the aqueous equilibrium [Ce(C3H2O4)2(H2O)4]⁻ + C3H2O4²⁻ ⇌ [Ce(C3H2O4)3(H2O)2]³⁻ + 2 H2O, ligand, in any protonation state: malonate
functional: ωB97M-V/SMD//B3LYP-D4 with 12 explicit outer waters
remark: this method missed its lab check; the method's mean absolute error on like measurements is 2.5 log units
log10 of the complex formation constant at 25 °C: -1.7
standard Gibbs energy of reaction (Δ_rG°) at 25 °C: 9.5 kJ mol⁻¹

aqueous complexation reaction [Co(H2O)6]³⁺ + C3H3N2⁻ = [Co(C3H4N2)(OH)(H2O)4]²⁺ + H2O, ligand, in any protonation state: imidazole
functional: ωB97M-V/SMD//B3LYP-D4 with 12 explicit outer waters
remark: this method missed its lab check; the method's mean absolute error on like measurements is 2.5 log units
log10 of the complex formation constant at 25 °C: 22.4
standard Gibbs energy of reaction (Δ_rG°) at 25 °C: -128.1 kJ mol⁻¹

[Ag(NO3)(H2O)3](aq) + NO3⁻(aq) ⇌ [Ag(NO3)2(H2O)2]⁻(aq) + H2O, ligand, in any protonation state: nitrate
functional: PBE0-D3(BJ)/SMD//B3LYP-D4 with 12 explicit outer waters
remark: the same calculation in ωB97M-V/SMD missed its lab check; the method's mean absolute error on like measurements is 3.3 log units
log10 of the complex formation constant at 25 °C: -1.8

reaction [Cr(NO3)(H2O)5]²⁺ + NO3⁻ ⇌ [Cr(NO3)2(H2O)4]⁺ + H2O in aqueous solution, ligand, in any protonation state: nitrate
functional: PBE0-D3(BJ)/SMD//B3LYP-D4 with 12 explicit outer waters
remark: the same calculation in ωB97M-V/SMD missed its lab check; the method's mean absolute error on like measurements is 3.3 log units
log10 of the complex formation constant at 25 °C: 2.8

formation of [Ru(C3H4N2)2(H2O)4]²⁺ from [Ru(C3H4N2)(H2O)5]²⁺ and C3H4N2 in aqueous solution with release of H2O, ligand, in any protonation state: pyrazole
functional: r²SCAN-D4/SMD//B3LYP-D4 with no outer waters
remark: the same calculation in ωB97M-V/SMD missed its lab check; the method's mean absolute error on like measurements is 10.1 log units
log10 of the complex formation constant at 25 °C: 10.9

aqueous-phase conversion of [Ce(H2O)8]³⁺ to [Ce(C5H7NO4)(H2O)5]⁺ by uptake of C5H7NO4²⁻ and loss of 3 H2O, ligand, in any protonation state: L-glutamate
functional: r²SCAN-D4/SMD//B3LYP-D4 with no outer waters
remark: the same calculation in ωB97M-V/SMD missed its lab check; the method's mean absolute error on like measurements is 10.1 log units; Ce's f orbital was held fixed, which can move it by several kJ/mol
log10 of the complex formation constant at 25 °C: 18.7

aqueous equilibrium [Sn(H2O)5]²⁺ + I⁻ ⇌ [SnI(H2O)5]⁺
functional: LC-ωPBE-D3(BJ)/SMD//B3LYP-D4 with no outer waters
remark: the same calculation in ωB97M-V/SMD missed its lab check; the method's mean absolute error on like measurements is 10.4 log units; a structure keeps a stray imaginary mode
log10 of the complex formation constant at 25 °C: 4.2

the aqueous equilibrium [Cu(H2O)6]²⁺ + C10H8N2 ⇌ [Cu(C10H8N2)(H2O)4]²⁺ + 2 H2O, ligand, in any protonation state: 2,2′-bipyridine
functional: LC-ωPBE-D3(BJ)/SMD//B3LYP-D4 with no outer waters
remark: the same calculation in ωB97M-V/SMD missed its lab check; the method's mean absolute error on like measurements is 10.4 log units
log10 of the complex formation constant at 25 °C: 19.2

aqueous equilibrium [Au(H2O)2]⁺ + C10H12N2O8⁴⁻ ⇌ [Au(C10H13N2O8)(OH)]³⁻ + H2O, ligand, in any protonation state: ethylenediaminetetraacetate
functional: r²SCAN-D4/SMD//B3LYP-D4 with 12 explicit outer waters
remark: the same calculation in ωB97M-V/SMD missed its lab check; the method's mean absolute error on like measurements is 2.9 log units
log10 of the complex formation constant at 25 °C: 15.4

aqueous equilibrium [Ce(H2O)9]⁴⁺ + C5H7O2⁻ ⇌ [Ce(C5H7O2)(H2O)6]³⁺ + 3 H2O, ligand, in any protonation state: acetylacetonate
functional: r²SCAN-D4/SMD//B3LYP-D4 with no outer waters
remark: the same calculation in ωB97M-V/SMD missed its lab check; the method's mean absolute error on like measurements is 10.1 log units
log10 of the complex formation constant at 25 °C: 28.8

reaction between neutral C2H3N3 and the [Ag(C2H3N3)(H2O)2]⁺ cation in water that yields [Ag(C2H3N3)2]⁺ and releases 2 H2O, ligand, in any protonation state: 1,2,4-triazole
functional: LC-ωPBE-D3(BJ)/SMD//B3LYP-D4 with no outer waters
remark: the same calculation in ωB97M-V/SMD missed its lab check; the method's mean absolute error on like measurements is 10.4 log units
log10 of the complex formation constant at 25 °C: 5.3

aqueous-phase conversion of [Rh(H2O)6]³⁺ to [Rh(C3H2O4)(H2O)4]⁺ by uptake of C3H2O4²⁻ and loss of 2 H2O, ligand, in any protonation state: malonate
functional: ωB97M-V/SMD//B3LYP-D4 with 12 explicit outer waters plus a DLPNO-CCSD(T) correction found without them
remark: the same calculation in ωB97M-V/SMD missed its lab check; the method's mean absolute error on like measurements is 2.3 log units
log10 of the complex formation constant at 25 °C: 19.4